First-principles data

baddeleyite (ZrO2), Os-for-Zr substitution (Os_Zr), charge -1, spin 1/2, about C1 symmetry, nucleus: Zr with 7 O at 2.06 to 2.26 Å, 3.19 Å from the atom with the most spin by PBEsol on HSE06 geometries (remark: hardly checked against measurements for such a metal; the isotropic part is numerically unsure by about 3 MHz; the isotropic part lacks core polarization) => ⁹¹Zr isotropic hyperfine coupling constant -16.6 MHz
HfZrO4 (Pc), C on O's site next to W on Hf's site, polar orthorhombic phase, Hf and Zr in alternate (001) planes, charge +1, spin 1/2, on the O site with 2 Hf and 1 Zr at a mean 2.11 Å, about C1 symmetry, nucleus: Zr with 6 O at 2.03 to 2.26 Å and 1 C at 2.36 Å, 2.36 Å from the atom with the most spin by DD-PBE0 on HSE06 geometries (remark: hardly checked against measurements for such a metal; this charge is never the stable one; the isotropic part is numerically unsure by about 3 MHz; the isotropic part lacks core polarization) => ⁹¹Zr isotropic hyperfine coupling constant 3.66 MHz